Computed values

HSE06 run on Cl6 Mg1 Zn2 (space group I2_12_12_1) finished: calculated least direct gap = 5.77 eV
HSE06 run on Au1 Lu1 Te2 (space group P-42_1m) finished: calculated least direct gap = 0.89 eV
HSE06 run on Bi1 K1 O2 (space group C2/c) finished: calculated least direct gap = 2.87 eV, density = 5.90 g/cm³, energy above competing phases = -37 meV/atom
HSE06 run on O3 Sb2 (space group C2/m) finished: calculated least direct gap = 3.92 eV; vs experimental value: O3 Sb2 (orthorhombic, Pccn): optical gap 3.3 eV
HSE06 run on Ge1 O1 Rb2 S2 (space group C2/m) finished: calculated least direct gap = 4.14 eV
HSE06+D3 run on 3R-ZrCl2 finished: calculated least direct gap = 2.09 eV, density = 4.41 g/cm³, energy above competing phases = -111 meV/atom
HSE06 run on Ge1 O3 Sn1 (space group P-31m) finished: calculated least direct gap = 4.51 eV
HSE06 run on Mg1 P2 Zn2 (space group P-3m1) finished: calculated least direct gap = 2.15 eV